bare (100)-oriented MgO surface, ordered monolayer of the alcohol C8H18O (R-OH → RO* + H*, R = octyl, H* on a surface anion), coverage 3.25 molecules nm⁻², 2 per surface cell | rev-vdW-DF2 (remark: this kind of calculation missed its lab check; such changes were mostly too negative; protons moved, so the layer isn't quite the equation's product) | ΔΦ (vacuum level shift, no band bending): -0.11 eV